First-principles data

HISS predicts that an N vacancy with added OH near the interface of Si3N4 on the polar faces of GaN (1.4 Å deep in GaN, interface 1, Ga-face (0001) GaN/Si3N4) (remark: one site in one model; shallow levels aren't counted; the passivant doesn't stay bonded at the defect; includes a wider rearrangement of the stack) has an equilibrium trap charge state with the Fermi level at Ev of GaN of 2 e and a most stable defect charge when the Fermi energy is at the bottom of the GaN conduction band of 0.00 e.
TASK gives interstitial H near the SiO2/GaN(1-100) interface (amorphous SiO2 layer, 3.3 Å away from interface 1, bonded to 1 oxygen when the charge is +1 and to 1 silicon when it is -1) (remark: one site in one model; shallow levels aren't counted; its depth differs with its charge) an equilibrium trap charge state with the Fermi level at Ev of GaN of 1 e and a most stable defect charge when the Fermi energy is at the bottom of the GaN conduction band of -1 e.